Computed values

Formula; Case; Theory; Remark; Result
Ge(100)-(2×1), with one H on each dimer atom; etch step (*Ge)2(*GeH)Ge(NH2) + HF(g) → (*Ge)2GeF(NH2) + *GeH2 (HF breaking the Ge-Ge dimer bond), 1.28 nm² cell; r²SCAN+rVV10; -; "transition-state shift in the cell's outward dipole moment, referenced to the surface before the step -0.15 e Å; partial atomic charge (Hirshfeld) of the reacting F in the transition structure -0.19 e; partial atomic charge (Hirshfeld) of the reacting H in the transition structure 0.07 e; shift in the cell's outward dipole moment in the adsorbed-product state, referenced to the surface before the step -0.13 e Å"
Si(100)-(2×1):Cl with one Cl per dimer atom; etch step ClF(g) → Cl (on the site's neighbour Si and a further Si) + F (on the site's own Si), with the surface's Si-Si parted, and Si-Cl formed (the first reaction of ClF near the Si-Si dimer bond of (*Si)2(*SiCl)SiCl), 1.18 nm² supercell; r²SCAN+rVV10; a ligand bridges two atoms, which the equation doesn't show; shift in the cell's outward dipole moment in the adsorbed-product state, referenced to the surface before the step -0.05 e Å
(0001) surface of β-Si3N4 terminated by OH (6.0 nm⁻²) and NH (6.0 nm⁻²); "etch step (*N)Si(OH)3 + H2O(g) → *NH + Si(OH)4(g) (H2O breaking the last Si-N back bond, with a neighbouring group of the surface as the proton's relay; once the site has reacted with 2 H2O), 1.50 nm² supercell"; r²SCAN+rVV10; "the reference surface relaxed to a lower form; the surface is metastable, as it has a lower form"; post-reaction outward dipole of the simulation cell minus that of the pre-reaction surface (any gas-phase product excluded) 0.47 e Å
α-cristobalite SiO2(101) with 4.9 NH2 per nm²; etch step (*O)3Si(NH2) + HF(g) → (*O)3SiF + NH3(g) (HF replacing NH2, with a neighbouring group of the surface as the proton's relay), 1.63 nm² cell; r²SCAN+rVV10; the surface is metastable, as it has a lower form; post-reaction outward dipole of the simulation cell minus that of the pre-reaction surface (any gas-phase product excluded) -0.31 e Å